Simulation summary

At the GGA-PBEsol level, Mg2SnSiO6 [R3] (using the Mg2GeSiO6 cell parameters) (remark: without LO-TO splitting) shows a highest phonon wavenumber at q = 0 (without LO–TO splitting) of 756 cm^-1.